Relaxed structures from a DFT study of the Pd vacancy on Si-terminated MnP-type PdSi(011)

They can include metastable forms and reference structures, such as a clean host or a free molecule. Learned potentials proposed many of the starting structures, and made any amorphous part.

A slab (Pd47Si56), relaxed in r2SCAN with the first 40 atoms held:
103
Lattice="11.1664 -7.0347 0 11.1664 7.0347 0 0 0 24" pbc="T T F"
Si 12.976 -5.885 6.5
Si 6.565 -2.368 6.5
Si 12.149 -2.368 6.5
Si 17.732 -2.368 6.5
Si 7.393 1.149 6.5
Si 12.976 1.149 6.5
Si 18.559 1.149 6.5
Si 12.149 4.667 6.5
Si 9.357 -4.267 7.569
Si 14.94 -4.267 7.569
Si 4.601 -0.75 7.569
Si 10.184 -0.75 7.569
Si 15.767 -0.75 7.569
Si 9.357 2.768 7.569
Si 14.94 2.768 7.569
Si 10.184 6.285 7.569
Pd 11.183 -5.674 8.361
Pd 8.358 -2.157 8.361
Pd 13.942 -2.157 8.361
Pd 5.6 1.361 8.361
Pd 11.183 1.361 8.361
Pd 16.766 1.361 8.361
Pd 8.358 4.878 8.361
Pd 13.942 4.878 8.361
Pd 5.567 -2.786 8.715
Pd 11.15 -2.786 8.715
Pd 16.733 -2.786 8.715
Pd 2.808 0.731 8.715
Pd 8.391 0.731 8.715
Pd 13.974 0.731 8.715
Pd 19.558 0.731 8.715
Pd 11.15 4.248 8.715
Si 7.393 -4.193 9.507
Si 12.976 -4.193 9.507
Si 6.566 -0.676 9.507
Si 12.149 -0.676 9.507
Si 17.732 -0.676 9.507
Si 7.393 2.841 9.507
Si 12.976 2.841 9.507
Si 12.149 6.359 9.507
Si 10.174 -6.205 10.578
Si 9.361 -2.685 10.586
Si 14.946 -2.667 10.579
Si 4.588 0.829 10.587
Si 15.748 0.85 10.591
Si 10.184 0.858 10.593
Si 9.37 4.34 10.591
Si 14.923 4.355 10.595
Pd 16.794 2.939 11.34
Pd 11.193 -4.112 11.38
Pd 2.761 -0.586 11.386
Pd 8.339 -0.587 11.364
Pd 13.923 -0.569 11.415
Pd 19.506 -0.597 11.368
Pd 5.599 2.929 11.372
Pd 11.207 2.94 11.407
Pd 8.413 -4.745 11.703
Pd 13.98 -4.722 11.698
Pd 5.552 -1.21 11.686
Pd 11.126 -1.217 11.689
Pd 16.712 -1.211 11.692
Pd 8.407 2.295 11.69
Pd 11.153 5.825 11.654
Pd 13.987 2.36 11.759
Si 12.152 -6.153 12.464
Si 7.4 -2.616 12.45
Si 12.95 -2.618 12.473
Si 6.586 0.9 12.475
Si 12.133 0.918 12.484
Si 17.724 0.912 12.484
Si 7.363 4.398 12.452
Si 13.024 4.428 12.655
Si 4.594 2.271 13.649
Si 15.7 2.367 13.617
Si 9.303 5.845 13.641
Si 10.167 -4.755 13.672
Si 3.779 -1.319 13.718
Si 9.402 -1.217 13.66
Si 14.943 -1.24 13.678
Si 10.239 2.263 13.778
Pd 13.917 0.848 14.149
Pd 11.109 4.415 14.136
Pd 5.684 -2.638 14.244
Pd 2.73 0.858 14.225
Pd 11.238 -2.679 14.306
Pd 16.809 -2.648 14.265
Pd 8.317 0.883 14.266
Pd 19.452 0.894 14.308
Pd 11.155 -6.866 14.514
Pd 13.955 -3.356 14.54
Pd 8.38 -3.331 14.517
Pd 5.587 0.155 14.512
Pd 11.201 0.166 14.514
Pd 16.737 0.177 14.53
Pd 8.35 3.687 14.5
Si 12.964 5.545 15.044
Si 12.137 -4.798 15.297
Si 7.456 -1.213 15.319
Si 18.566 -1.24 15.332
Si 6.529 2.278 15.322
Si 17.648 2.325 15.277
Si 12.952 -1.339 15.459
Si 13.056 0.732 16.369

A slab (Pd47Si56), relaxed in r2SCAN with the first 40 atoms held:
103
Lattice="11.1664 -7.0347 0 11.1664 7.0347 0 0 0 24" pbc="T T F"
Si 12.976 -5.885 6.5
Si 6.565 -2.368 6.5
Si 12.149 -2.368 6.5
Si 17.732 -2.368 6.5
Si 7.393 1.149 6.5
Si 12.976 1.149 6.5
Si 18.559 1.149 6.5
Si 12.149 4.667 6.5
Si 9.357 -4.267 7.569
Si 14.94 -4.267 7.569
Si 4.601 -0.75 7.569
Si 10.184 -0.75 7.569
Si 15.767 -0.75 7.569
Si 9.357 2.768 7.569
Si 14.94 2.768 7.569
Si 10.184 6.285 7.569
Pd 11.183 -5.674 8.361
Pd 8.358 -2.157 8.361
Pd 13.942 -2.157 8.361
Pd 5.6 1.361 8.361
Pd 11.183 1.361 8.361
Pd 16.766 1.361 8.361
Pd 8.358 4.878 8.361
Pd 13.942 4.878 8.361
Pd 5.567 -2.786 8.715
Pd 11.15 -2.786 8.715
Pd 16.733 -2.786 8.715
Pd 2.808 0.731 8.715
Pd 8.391 0.731 8.715
Pd 13.974 0.731 8.715
Pd 19.558 0.731 8.715
Pd 11.15 4.248 8.715
Si 7.393 -4.193 9.507
Si 12.976 -4.193 9.507
Si 6.566 -0.676 9.507
Si 12.149 -0.676 9.507
Si 17.732 -0.676 9.507
Si 7.393 2.841 9.507
Si 12.976 2.841 9.507
Si 12.149 6.359 9.507
Si 10.18 -6.187 10.575
Si 9.368 -2.662 10.595
Si 14.939 -2.69 10.578
Si 4.602 0.826 10.588
Si 15.759 0.821 10.576
Si 10.207 0.852 10.624
Si 9.374 4.349 10.606
Si 14.922 4.348 10.609
Pd 2.757 -0.573 11.346
Pd 16.801 2.917 11.316
Pd 11.203 -4.093 11.37
Pd 8.347 -0.581 11.396
Pd 13.918 -0.604 11.366
Pd 19.504 -0.587 11.359
Pd 5.604 2.931 11.37
Pd 11.199 2.949 11.418
Pd 8.424 -4.726 11.703
Pd 13.985 -4.731 11.694
Pd 5.542 -1.233 11.705
Pd 11.137 -1.202 11.729
Pd 16.703 -1.217 11.692
Pd 8.407 2.299 11.69
Pd 14.032 2.28 11.693
Pd 11.114 5.846 11.7
Si 7.366 4.418 12.45
Si 12.152 -6.119 12.479
Si 7.375 -2.622 12.479
Si 12.95 -2.627 12.492
Si 6.565 0.897 12.467
Si 12.23 0.888 12.547
Si 17.793 0.873 12.468
Si 12.971 4.476 12.465
Si 15.828 2.256 13.536
Si 14.966 -1.204 13.647
Si 10.184 -4.744 13.69
Si 9.367 -1.204 13.697
Si 4.567 2.313 13.663
Si 9.428 5.725 13.669
Si 3.701 -1.26 13.776
Si 10.096 2.408 13.768
Pd 12.373 2.894 14.121
Pd 11.228 -2.621 14.337
Pd 16.782 -2.63 14.28
Pd 2.748 0.906 14.259
Pd 8.26 0.896 14.267
Pd 19.512 0.851 14.279
Pd 5.577 -2.675 14.352
Pd 14.056 0.861 14.395
Pd 11.196 -6.95 14.497
Pd 8.347 -3.345 14.532
Pd 5.551 0.159 14.51
Pd 11.118 0.231 14.505
Pd 16.809 0.187 14.54
Pd 8.287 3.698 14.505
Pd 13.938 -3.292 14.563
Si 12.754 5.262 14.845
Si 12.138 -4.806 15.262
Si 7.41 -1.214 15.321
Si 18.623 -1.233 15.315
Si 12.962 -1.121 15.267
Si 14.509 3.528 15.303
Si 6.462 2.273 15.35
Si 17.721 2.265 15.386

A slab (Pd47Si56), relaxed in r2SCAN with the first 40 atoms held:
103
Lattice="11.1664 -7.0347 0 11.1664 7.0347 0 0 0 24" pbc="T T F"
Si 12.976 -5.885 6.5
Si 6.565 -2.368 6.5
Si 12.149 -2.368 6.5
Si 17.732 -2.368 6.5
Si 7.393 1.149 6.5
Si 12.976 1.149 6.5
Si 18.559 1.149 6.5
Si 12.149 4.667 6.5
Si 9.357 -4.267 7.569
Si 14.94 -4.267 7.569
Si 4.601 -0.75 7.569
Si 10.184 -0.75 7.569
Si 15.767 -0.75 7.569
Si 9.357 2.768 7.569
Si 14.94 2.768 7.569
Si 10.184 6.285 7.569
Pd 11.183 -5.674 8.361
Pd 8.358 -2.157 8.361
Pd 13.942 -2.157 8.361
Pd 5.6 1.361 8.361
Pd 11.183 1.361 8.361
Pd 16.766 1.361 8.361
Pd 8.358 4.878 8.361
Pd 13.942 4.878 8.361
Pd 5.567 -2.786 8.715
Pd 11.15 -2.786 8.715
Pd 16.733 -2.786 8.715
Pd 2.808 0.731 8.715
Pd 8.391 0.731 8.715
Pd 13.974 0.731 8.715
Pd 19.558 0.731 8.715
Pd 11.15 4.248 8.715
Si 7.393 -4.193 9.507
Si 12.976 -4.193 9.507
Si 6.566 -0.676 9.507
Si 12.149 -0.676 9.507
Si 17.732 -0.676 9.507
Si 7.393 2.841 9.507
Si 12.976 2.841 9.507
Si 12.149 6.359 9.507
Si 10.177 -6.205 10.582
Si 9.371 -2.693 10.592
Si 14.943 -2.679 10.578
Si 4.595 0.822 10.581
Si 10.192 0.829 10.584
Si 15.751 0.839 10.588
Si 9.357 4.356 10.587
Si 14.934 4.362 10.601
Pd 11.194 -4.133 11.414
Pd 2.761 -0.587 11.407
Pd 8.359 -0.585 11.366
Pd 13.916 -0.595 11.38
Pd 19.5 -0.588 11.395
Pd 5.614 2.923 11.362
Pd 11.199 2.925 11.379
Pd 16.774 2.934 11.383
Pd 13.992 -4.721 11.649
Pd 8.399 -4.73 11.68
Pd 5.556 -1.215 11.687
Pd 11.136 -1.224 11.712
Pd 16.707 -1.22 11.695
Pd 8.42 2.308 11.696
Pd 13.979 2.303 11.693
Pd 11.119 5.804 11.663
Si 12.162 -6.157 12.495
Si 7.39 -2.613 12.47
Si 12.966 -2.64 12.487
Si 6.592 0.89 12.458
Si 12.164 0.896 12.486
Si 17.71 0.901 12.463
Si 7.35 4.391 12.479
Si 12.963 4.433 12.508
Si 9.389 -1.223 13.67
Si 14.928 -1.214 13.682
Si 4.612 2.326 13.651
Si 15.755 2.3 13.682
Si 10.173 2.368 13.674
Si 9.352 5.847 13.663
Si 10.248 -4.871 13.795
Si 3.727 -1.205 13.751
Pd 5.665 -2.62 14.247
Pd 2.751 0.924 14.198
Pd 19.425 0.889 14.232
Pd 11.231 -2.663 14.289
Pd 16.806 -2.613 14.309
Pd 8.322 0.894 14.269
Pd 13.872 0.888 14.308
Pd 11.234 4.522 14.287
Pd 8.392 -3.36 14.51
Pd 5.602 0.185 14.505
Pd 11.161 0.225 14.55
Pd 16.722 0.191 14.537
Pd 8.359 3.719 14.544
Pd 14.008 3.706 14.473
Pd 13.96 -3.319 14.568
Si 0.303 0.049 14.663
Si 7.438 -1.234 15.3
Si 12.972 -1.215 15.327
Si 18.59 -1.182 15.336
Si 6.536 2.293 15.324
Si 17.693 2.318 15.346
Si 12.148 2.428 15.259
Si 12.21 -4.814 15.414

A slab (Pd47Si56), relaxed in r2SCAN with the first 40 atoms held:
103
Lattice="11.1664 -7.0347 0 11.1664 7.0347 0 0 0 24" pbc="T T F"
Si 12.976 -5.885 6.5
Si 6.565 -2.368 6.5
Si 12.149 -2.368 6.5
Si 17.732 -2.368 6.5
Si 7.393 1.149 6.5
Si 12.976 1.149 6.5
Si 18.559 1.149 6.5
Si 12.149 4.667 6.5
Si 9.357 -4.267 7.569
Si 14.94 -4.267 7.569
Si 4.601 -0.75 7.569
Si 10.184 -0.75 7.569
Si 15.767 -0.75 7.569
Si 9.357 2.768 7.569
Si 14.94 2.768 7.569
Si 10.184 6.285 7.569
Pd 11.183 -5.674 8.361
Pd 8.358 -2.157 8.361
Pd 13.942 -2.157 8.361
Pd 5.6 1.361 8.361
Pd 11.183 1.361 8.361
Pd 16.766 1.361 8.361
Pd 8.358 4.878 8.361
Pd 13.942 4.878 8.361
Pd 5.567 -2.786 8.715
Pd 11.15 -2.786 8.715
Pd 16.733 -2.786 8.715
Pd 2.808 0.731 8.715
Pd 8.391 0.731 8.715
Pd 13.974 0.731 8.715
Pd 19.558 0.731 8.715
Pd 11.15 4.248 8.715
Si 7.393 -4.193 9.507
Si 12.976 -4.193 9.507
Si 6.566 -0.676 9.507
Si 12.149 -0.676 9.507
Si 17.732 -0.676 9.507
Si 7.393 2.841 9.507
Si 12.976 2.841 9.507
Si 12.149 6.359 9.507
Si 10.195 -6.218 10.583
Si 9.368 -2.697 10.594
Si 14.937 -2.684 10.58
Si 4.588 0.827 10.587
Si 10.192 0.836 10.588
Si 15.765 0.836 10.588
Si 9.391 4.345 10.586
Si 14.935 4.357 10.602
Pd 19.496 -0.607 11.323
Pd 11.193 -4.138 11.407
Pd 2.754 -0.583 11.376
Pd 8.363 -0.578 11.368
Pd 13.923 -0.596 11.374
Pd 5.599 2.927 11.36
Pd 11.205 2.923 11.396
Pd 16.798 2.931 11.365
Pd 8.419 -4.745 11.707
Pd 13.974 -4.726 11.682
Pd 5.553 -1.21 11.683
Pd 11.135 -1.228 11.716
Pd 16.702 -1.207 11.703
Pd 8.415 2.327 11.702
Pd 14 2.283 11.674
Pd 11.137 5.808 11.736
Si 12.173 -6.165 12.549
Si 7.401 -2.606 12.46
Si 12.956 -2.632 12.493
Si 6.6 0.894 12.457
Si 12.173 0.884 12.481
Si 17.753 0.891 12.487
Si 7.338 4.402 12.477
Si 12.97 4.414 12.504
Si 4.591 2.348 13.65
Si 15.769 2.296 13.641
Si 9.337 5.855 13.564
Si 10.187 -4.775 13.715
Si 3.722 -1.193 13.745
Si 9.398 -1.173 13.677
Si 14.931 -1.172 13.687
Si 10.211 2.449 13.693
Pd 5.686 -2.602 14.236
Pd 2.788 0.936 14.226
Pd 11.227 -2.626 14.335
Pd 16.796 -2.603 14.302
Pd 8.321 0.943 14.274
Pd 13.867 0.921 14.329
Pd 19.457 0.902 14.33
Pd 14.063 3.727 14.448
Pd 11.136 -7.009 14.527
Pd 8.393 -3.314 14.518
Pd 5.605 0.209 14.502
Pd 13.943 -3.284 14.566
Pd 16.744 0.211 14.564
Pd 11.145 0.29 14.562
Pd 8.348 3.761 14.574
Si 12.175 -4.888 15.243
Si 12.115 2.612 15.226
Si 7.44 -1.18 15.305
Si 12.964 -1.157 15.298
Si 6.506 2.318 15.343
Si 17.683 2.363 15.309
Si 10.637 4.473 15.291
Si 18.58 -1.183 15.354

A slab (Pd47Si56), relaxed in r2SCAN with the first 40 atoms held:
103
Lattice="11.1664 -7.0347 0 11.1664 7.0347 0 0 0 24" pbc="T T F"
Si 12.976 -5.885 6.5
Si 6.565 -2.368 6.5
Si 12.149 -2.368 6.5
Si 17.732 -2.368 6.5
Si 7.393 1.149 6.5
Si 12.976 1.149 6.5
Si 18.559 1.149 6.5
Si 12.149 4.667 6.5
Si 9.357 -4.267 7.569
Si 14.94 -4.267 7.569
Si 4.601 -0.75 7.569
Si 10.184 -0.75 7.569
Si 15.767 -0.75 7.569
Si 9.357 2.768 7.569
Si 14.94 2.768 7.569
Si 10.184 6.285 7.569
Pd 11.183 -5.674 8.361
Pd 8.358 -2.157 8.361
Pd 13.942 -2.157 8.361
Pd 5.6 1.361 8.361
Pd 11.183 1.361 8.361
Pd 16.766 1.361 8.361
Pd 8.358 4.878 8.361
Pd 13.942 4.878 8.361
Pd 5.567 -2.786 8.715
Pd 11.15 -2.786 8.715
Pd 16.733 -2.786 8.715
Pd 2.808 0.731 8.715
Pd 8.391 0.731 8.715
Pd 13.974 0.731 8.715
Pd 19.558 0.731 8.715
Pd 11.15 4.248 8.715
Si 7.393 -4.193 9.507
Si 12.976 -4.193 9.507
Si 6.566 -0.676 9.507
Si 12.149 -0.676 9.507
Si 17.732 -0.676 9.507
Si 7.393 2.841 9.507
Si 12.976 2.841 9.507
Si 12.149 6.359 9.507
Si 10.2 -6.208 10.601
Si 9.376 -2.704 10.586
Si 14.957 -2.695 10.574
Si 4.587 0.812 10.595
Si 10.184 0.814 10.555
Si 15.762 0.824 10.585
Si 9.366 4.355 10.585
Si 14.921 4.374 10.609
Pd 19.5 -0.597 11.342
Pd 11.218 2.936 11.32
Pd 11.201 -4.11 11.388
Pd 2.744 -0.584 11.419
Pd 8.355 -0.611 11.351
Pd 13.934 -0.607 11.365
Pd 5.622 2.906 11.357
Pd 16.775 2.926 11.358
Pd 8.405 -4.734 11.689
Pd 13.973 -4.726 11.662
Pd 5.549 -1.221 11.69
Pd 11.142 -1.211 11.7
Pd 16.716 -1.235 11.702
Pd 8.421 2.276 11.691
Pd 13.996 2.298 11.699
Pd 11.132 5.861 11.781
Si 7.364 -2.626 12.47
Si 12.972 -2.635 12.467
Si 6.603 0.872 12.477
Si 12.203 0.878 12.497
Si 17.729 0.888 12.45
Si 7.402 4.401 12.524
Si 12.967 4.441 12.539
Si 12.094 -6.128 12.665
Si 10.178 2.25 13.461
Si 9.35 -1.243 13.647
Si 4.644 2.341 13.607
Si 15.743 2.293 13.648
Si 9.402 5.864 13.613
Si 10.176 -4.848 13.729
Si 14.948 -1.206 13.681
Si 3.72 -1.237 13.791
Pd 2.844 0.914 14.147
Pd 11.219 -2.66 14.219
Pd 11.154 4.293 14.162
Pd 5.652 -2.624 14.263
Pd 16.836 -2.619 14.311
Pd 8.341 0.9 14.344
Pd 19.44 0.87 14.256
Pd 13.88 0.867 14.36
Pd 8.37 -3.361 14.508
Pd 13.965 -3.324 14.52
Pd 5.613 0.194 14.52
Pd 11.139 0.169 14.535
Pd 16.742 0.2 14.529
Pd 14.004 3.683 14.499
Pd 8.372 3.699 14.699
Si 12.166 -4.983 15.049
Si 7.42 -1.233 15.33
Si 12.944 -1.244 15.285
Si 18.616 -1.189 15.291
Si 17.666 2.323 15.332
Si 6.413 2.31 15.45
Si 12.201 2.381 15.38
Si 9.941 2.327 15.964

A slab (Pd47Si56), relaxed in r2SCAN with the first 40 atoms held:
103
Lattice="11.1664 -7.0347 0 11.1664 7.0347 0 0 0 24" pbc="T T F"
Si 12.976 -5.885 6.5
Si 6.565 -2.368 6.5
Si 12.149 -2.368 6.5
Si 17.732 -2.368 6.5
Si 7.393 1.149 6.5
Si 12.976 1.149 6.5
Si 18.559 1.149 6.5
Si 12.149 4.667 6.5
Si 9.357 -4.267 7.569
Si 14.94 -4.267 7.569
Si 4.601 -0.75 7.569
Si 10.184 -0.75 7.569
Si 15.767 -0.75 7.569
Si 9.357 2.768 7.569
Si 14.94 2.768 7.569
Si 10.184 6.285 7.569
Pd 11.183 -5.674 8.361
Pd 8.358 -2.157 8.361
Pd 13.942 -2.157 8.361
Pd 5.6 1.361 8.361
Pd 11.183 1.361 8.361
Pd 16.766 1.361 8.361
Pd 8.358 4.878 8.361
Pd 13.942 4.878 8.361
Pd 5.567 -2.786 8.715
Pd 11.15 -2.786 8.715
Pd 16.733 -2.786 8.715
Pd 2.808 0.731 8.715
Pd 8.391 0.731 8.715
Pd 13.974 0.731 8.715
Pd 19.558 0.731 8.715
Pd 11.15 4.248 8.715
Si 7.393 -4.193 9.507
Si 12.976 -4.193 9.507
Si 6.566 -0.676 9.507
Si 12.149 -0.676 9.507
Si 17.732 -0.676 9.507
Si 7.393 2.841 9.507
Si 12.976 2.841 9.507
Si 12.149 6.359 9.507
Si 10.171 -6.206 10.595
Si 9.352 -2.676 10.604
Si 14.918 -2.69 10.572
Si 4.574 0.81 10.581
Si 10.181 0.833 10.595
Si 15.769 0.837 10.597
Si 9.364 4.344 10.582
Si 14.948 4.364 10.594
Pd 5.615 2.919 11.255
Pd 11.187 -4.103 11.377
Pd 2.76 -0.587 11.399
Pd 8.347 -0.584 11.405
Pd 13.94 -0.606 11.394
Pd 19.483 -0.608 11.365
Pd 11.208 2.924 11.397
Pd 16.77 2.953 11.393
Pd 8.393 -4.757 11.665
Pd 13.969 -4.733 11.732
Pd 5.553 -1.163 11.744
Pd 11.149 -1.216 11.675
Pd 16.705 -1.234 11.705
Pd 8.416 2.309 11.681
Pd 13.997 2.301 11.709
Pd 11.126 5.79 11.685
Si 12.133 -6.158 12.428
Si 7.401 -2.619 12.473
Si 12.953 -2.63 12.537
Si 12.162 0.88 12.472
Si 17.736 0.894 12.476
Si 7.368 4.403 12.482
Si 12.975 4.415 12.506
Si 6.564 0.946 12.551
Si 4.581 2.354 13.447
Si 10.23 -4.782 13.724
Si 9.321 -1.236 13.745
Si 14.925 -1.24 13.706
Si 3.859 -1.074 13.696
Si 10.145 2.31 13.683
Si 15.716 2.334 13.671
Si 9.345 5.747 13.663
Pd 5.682 -2.623 14.245
Pd 11.203 -2.632 14.217
Pd 8.264 0.849 14.235
Pd 16.76 -2.629 14.341
Pd 19.467 0.833 14.263
Pd 13.881 0.908 14.303
Pd 11.246 4.378 14.292
Pd 8.431 -3.398 14.43
Pd 11.186 -6.882 14.456
Pd 11.166 0.198 14.533
Pd 16.725 0.205 14.534
Pd 13.946 -3.525 14.559
Pd 8.291 3.658 14.565
Pd 13.986 3.822 14.592
Si 6.186 -0.41 14.999
Si 6.33 2.059 15.107
Si 12.953 -1.34 15.243
Pd 4.03 0.846 15.212
Si 17.746 2.355 15.235
Si 18.554 -1.237 15.273
Si 12.143 2.337 15.277
Si 12.855 -5.462 15.371
Si 2.009 -0.922 15.387

A slab (Pd96Si112), relaxed in r2SCAN with the first 80 atoms held:
208
Lattice="11.1664 -14.0693 0 11.1664 14.0693 0 0 0 24" pbc="T T F"
Si 12.149 -9.402 6.5
Si 7.393 -5.885 6.5
Si 12.976 -5.885 6.5
Si 6.565 -2.368 6.5
Si 12.149 -2.368 6.5
Si 17.732 -2.368 6.5
Si 1.809 1.149 6.5
Si 7.393 1.149 6.5
Si 12.976 1.15 6.5
Si 18.559 1.15 6.5
Si 6.566 4.667 6.5
Si 12.149 4.667 6.5
Si 17.732 4.667 6.5
Si 7.393 8.184 6.5
Si 12.976 8.184 6.5
Si 12.149 11.701 6.5
Si 9.357 -11.302 7.569
Si 10.184 -7.784 7.569
Si 15.767 -7.784 7.569
Si 3.774 -4.267 7.569
Si 9.357 -4.267 7.569
Si 14.94 -4.267 7.569
Si 4.601 -0.75 7.569
Si 10.184 -0.75 7.569
Si 15.767 -0.75 7.569
Si 21.351 -0.75 7.569
Si 3.774 2.768 7.569
Si 9.357 2.768 7.569
Si 14.94 2.768 7.569
Si 10.184 6.285 7.569
Si 15.767 6.285 7.569
Si 9.357 9.802 7.569
Pd 11.183 -12.709 8.361
Pd 8.358 -9.191 8.361
Pd 13.942 -9.191 8.361
Pd 5.6 -5.674 8.361
Pd 11.183 -5.674 8.361
Pd 16.766 -5.674 8.361
Pd 2.775 -2.157 8.361
Pd 8.358 -2.157 8.361
Pd 13.942 -2.157 8.361
Pd 19.525 -2.157 8.361
Pd 5.6 1.361 8.361
Pd 11.183 1.361 8.361
Pd 16.766 1.361 8.361
Pd 8.358 4.878 8.361
Pd 13.941 4.878 8.361
Pd 11.183 8.395 8.361
Pd 11.15 -9.821 8.715
Pd 8.391 -6.303 8.715
Pd 13.975 -6.303 8.715
Pd 5.567 -2.786 8.715
Pd 11.15 -2.786 8.715
Pd 16.733 -2.786 8.715
Pd 2.808 0.731 8.715
Pd 8.391 0.731 8.715
Pd 13.974 0.731 8.715
Pd 19.558 0.731 8.715
Pd 5.567 4.248 8.715
Pd 11.15 4.248 8.715
Pd 16.733 4.248 8.715
Pd 8.391 7.766 8.715
Pd 13.974 7.766 8.715
Pd 11.15 11.283 8.715
Si 12.976 -11.228 9.507
Si 6.566 -7.71 9.507
Si 12.149 -7.71 9.507
Si 7.393 -4.193 9.507
Si 12.976 -4.193 9.507
Si 18.559 -4.193 9.507
Si 0.982 -0.676 9.507
Si 6.565 -0.676 9.507
Si 12.149 -0.676 9.507
Si 17.732 -0.676 9.507
Si 7.393 2.841 9.507
Si 12.976 2.841 9.507
Si 18.559 2.841 9.507
Si 6.566 6.359 9.507
Si 12.149 6.359 9.507
Si 12.976 9.876 9.507
Si 9.361 -9.726 10.581
Si 10.18 -6.208 10.581
Si 15.764 -6.208 10.581
Si 3.778 -2.691 10.581
Si 9.361 -2.691 10.581
Si 14.944 -2.691 10.581
Si 4.597 0.826 10.581
Si 10.18 0.826 10.581
Si 15.764 0.826 10.581
Si 21.347 0.826 10.581
Si 3.778 4.344 10.581
Si 9.361 4.344 10.581
Si 14.944 4.344 10.581
Si 10.18 7.861 10.581
Si 15.764 7.861 10.581
Si 9.361 11.378 10.581
Pd 11.196 -11.149 11.375
Pd 8.345 -7.631 11.375
Pd 13.928 -7.631 11.375
Pd 5.613 -4.114 11.375
Pd 11.196 -4.114 11.375
Pd 16.779 -4.114 11.375
Pd 2.762 -0.597 11.375
Pd 8.345 -0.597 11.375
Pd 13.928 -0.597 11.375
Pd 19.512 -0.597 11.375
Pd 5.613 2.921 11.375
Pd 11.196 2.921 11.375
Pd 16.779 2.921 11.375
Pd 8.345 6.438 11.375
Pd 13.928 6.438 11.375
Pd 11.196 9.955 11.375
Pd 11.133 -8.256 11.7
Pd 8.408 -4.738 11.7
Pd 13.991 -4.738 11.7
Pd 5.55 -1.221 11.7
Pd 11.133 -1.221 11.7
Pd 16.717 -1.221 11.7
Pd 2.825 2.296 11.7
Pd 8.408 2.296 11.7
Pd 13.991 2.296 11.7
Pd 19.574 2.296 11.7
Pd 5.55 5.814 11.7
Pd 11.133 5.814 11.7
Pd 16.717 5.814 11.7
Pd 8.408 9.331 11.7
Pd 13.991 9.331 11.7
Pd 11.133 12.848 11.7
Si 12.961 -9.664 12.478
Si 6.581 -6.147 12.478
Si 12.164 -6.147 12.478
Si 7.377 -2.629 12.478
Si 12.96 -2.629 12.478
Si 18.544 -2.629 12.478
Si 0.998 0.888 12.478
Si 6.581 0.888 12.478
Si 12.164 0.888 12.478
Si 17.747 0.888 12.478
Si 7.377 4.405 12.478
Si 12.96 4.405 12.478
Si 18.544 4.405 12.478
Si 6.581 7.923 12.478
Si 12.164 7.923 12.478
Si 12.96 11.44 12.478
Si 10.175 -11.757 13.662
Si 9.366 -8.24 13.662
Si 14.95 -8.24 13.662
Si 4.591 -4.722 13.662
Si 10.175 -4.722 13.662
Si 15.758 -4.722 13.662
Si 3.783 -1.205 13.662
Si 9.367 -1.205 13.662
Si 14.95 -1.205 13.662
Si 20.533 -1.205 13.662
Si 4.591 2.312 13.662
Si 10.175 2.312 13.662
Si 15.758 2.312 13.662
Si 9.367 5.83 13.662
Si 14.95 5.83 13.662
Si 10.175 9.347 13.662
Pd 11.232 -9.654 14.296
Pd 8.31 -6.136 14.296
Pd 13.893 -6.136 14.296
Pd 5.648 -2.619 14.296
Pd 11.232 -2.619 14.296
Pd 16.815 -2.619 14.296
Pd 2.726 0.898 14.296
Pd 8.31 0.898 14.296
Pd 13.893 0.898 14.296
Pd 19.476 0.898 14.296
Pd 5.648 4.416 14.296
Pd 11.232 4.416 14.296
Pd 16.815 4.416 14.296
Pd 8.31 7.933 14.296
Pd 13.893 7.933 14.296
Pd 11.232 11.45 14.296
Pd 11.172 -13.878 14.542
Pd 8.369 -10.36 14.542
Pd 13.952 -10.36 14.542
Pd 5.589 -6.843 14.542
Pd 11.172 -6.843 14.542
Pd 16.755 -6.843 14.542
Pd 2.786 -3.326 14.542
Pd 8.369 -3.326 14.542
Pd 13.952 -3.326 14.542
Pd 19.536 -3.326 14.542
Pd 5.589 0.192 14.542
Pd 11.172 0.192 14.542
Pd 16.755 0.192 14.542
Pd 8.369 3.709 14.542
Pd 13.952 3.709 14.542
Pd 11.172 7.226 14.542
Si 12.111 -11.758 15.337
Si 7.43 -8.241 15.337
Si 13.013 -8.241 15.337
Si 6.528 -4.723 15.337
Si 12.111 -4.723 15.337
Si 17.694 -4.723 15.337
Si 1.847 -1.206 15.337
Si 7.43 -1.206 15.337
Si 13.013 -1.206 15.337
Si 18.596 -1.206 15.337
Si 6.528 2.311 15.337
Si 12.111 2.311 15.337
Si 17.694 2.311 15.337
Si 7.43 5.829 15.337
Si 13.013 5.829 15.337
Si 12.111 9.346 15.337
